| Crystal | Space group | System | Method | Remark | Shortest Ca–F bond length at peak stress among bonds present in the unstrained crystal [angstrom] | Length of the longest original Ca–F bond at the stress maximum [angstrom] | Minimum F–F distance at maximum stress among atoms that are neighbors in the unstrained crystal [angstrom] | Maximum F-F distance at maximum stress among pairs that are neighbors at zero strain [angstrom] |
|---|---|---|---|---|---|---|---|---|
| calcium fluoride (CaF₂) | Fm3̄m, No. 225 | fluorite structure, uniaxial tension along [110], all other stress components relaxed | r²SCAN | past the first instability in r2SCAN | 2.25 | 2.74 | 2.64 | 2.99 |